Calculated properties

## Mo(CO)6-treated amorphous HfO2 (6.7 OH/nm², Mo(CO)5 adsorbed, CO released), H2 adsorbed, surface cell area 1.19 nm², p = 10 Pa
transition-state theory on rev-vdW-DF2//r²SCAN+rVV10 results
remark: not checked against measurements; one patch of a glass that a learned potential made
log10 of the equilibrium fractional coverage of the molecular (non-dissociated) precursor state at 250 °C, ignoring its reactions: -8.0